DFT results

| Crystal | Symmetry | System | Method | Remark | Energy relative to the Pa-3 phase [meV per atom] |
|---|---|---|---|---|---|
| BrCu | P6_3/mmc | - | LDA | doubtful: it includes the strain energy of another functional's geometry | 24.91 |
| rutile HfO2 | - | initially in the rutile phase | r2SCAN | - | -114.7 |